{"compound": "hexagonal Ti4AuAsN2", "space_group": "P-6m2", "system": "(11-20) slab, 4.6 Å slab", "method": "r²SCAN", "electronic DOS in a window of about ±0.2 eV centered on the Fermi energy [states/eV per atom]": 0.549}
{"compound": "rhombohedral Fe2Co3", "space_group": "R-3m", "system": "(0001) slab, 12.1 Å slab", "method": "HSE06", "electronic DOS in a window of about ±0.2 eV centered on the Fermi energy [states/eV per atom]": 0.234, "DOS spin polarization near E_F [%]": -15.48, "highest spin magnetic moment among all atomic sites [μ_B]": 3.205}
{"compound": "rhombohedral VSnO2", "space_group": "R-3m", "system": "(11-20) slab, 7.6 Å slab", "method": "HSE06", "electronic DOS in a window of about ±0.2 eV centered on the Fermi energy [states/eV per atom]": 0.115, "highest spin magnetic moment among all atomic sites [μ_B]": 2.109}
{"compound": "Mn3N2", "system": "thin (101)-oriented layer, t ≈ 11 Å, outermost Mn atoms replaced with Fe", "method": "PBEsol", "remark": "doubtful", "electronic DOS in a window of about ±0.2 eV centered on the Fermi energy [states/eV per atom]": 0.787, "DOS spin polarization near E_F [%]": 9.31, "highest spin magnetic moment among all atomic sites [μ_B]": 2.169}
{"compound": "Ru2Ir2CuAl3", "space_group": "R-3m", "system": "(11-20) surface, 4.2 Å film", "method": "PBEsol", "electronic DOS in a window of about ±0.2 eV centered on the Fermi energy [states/eV per atom]": 1.213}
{"compound": "monoclinic Rh2CoSe6", "space_group": "C2/m", "system": "(110) slab, 14.3 Å slab", "method": "HSE06", "electronic DOS in a window of about ±0.2 eV centered on the Fermi energy [states/eV per atom]": 0.230}
{"compound": "orthorhombic La2Al2Ge", "space_group": "Cmcm", "method": "rMS-RPBEl", "electronic DOS in a window of about ±0.2 eV centered on the Fermi energy [states/eV per atom]": 0.724}
{"compound": "Mo6Ni7", "space_group": "R-3m", "system": "(10-11) surface, 12.1 Å film", "method": "LDA", "electronic DOS in a window of about ±0.2 eV centered on the Fermi energy [states/eV per atom]": 1.290}
{"compound": "monoclinic Nb2Co7", "space_group": "C2/m", "system": "(001) slab, 17.5 Å slab", "method": "HSE03", "remark": "doubtful: the cells may be in different spin or electronic states, so their differences needn't come from the stated change", "electronic DOS in a window of about ±0.2 eV centered on the Fermi energy [states/eV per atom]": 0.430, "DOS spin polarization near E_F [%]": 9.02}
{"compound": "hexagonal V2GaC", "space_group": "P6_3/mmc", "system": "(11-20) slab, 4.4 Å slab", "method": "GAM", "electronic DOS in a window of about ±0.2 eV centered on the Fermi energy [states/eV per atom]": 0.504}
{"compound": "trigonal Ti5V7", "space_group": "P-3m1", "system": "(10-10) slab, 4.3 Å slab", "method": "HSE12s", "electronic DOS in a window of about ±0.2 eV centered on the Fermi energy [states/eV per atom]": 1.058}
{"compound": "monoclinic IrPdSi2", "space_group": "P2_1/m", "system": "(010) slab, 7.0 Å slab", "method": "r²SCAN", "electronic DOS in a window of about ±0.2 eV centered on the Fermi energy [states/eV per atom]": 0.426}
{"compound": "tetragonal Hf5Bi4", "space_group": "I4/m", "system": "(001) slab, 7.6 Å slab", "method": "r²SCAN", "electronic DOS in a window of about ±0.2 eV centered on the Fermi energy [states/eV per atom]": 0.782}
{"compound": "orthorhombic CrIr2Rh", "space_group": "Ama2", "method": "PBEsol", "electronic DOS in a window of about ±0.2 eV centered on the Fermi energy [states/eV per atom]": 0.844, "DOS spin polarization near E_F [%]": 21.01, "highest spin magnetic moment among all atomic sites [μ_B]": 0.557}
{"compound": "CaPtGeSi2", "space_group": "I4mm", "method": "WC", "electronic DOS in a window of about ±0.2 eV centered on the Fermi energy [states/eV per atom]": 0.272}
{"compound": "tetragonal Be4B", "space_group": "P4/nmm", "system": "(100) slab, 5.0 Å slab", "method": "r²SCAN", "electronic DOS in a window of about ±0.2 eV centered on the Fermi energy [states/eV per atom]": 0.219}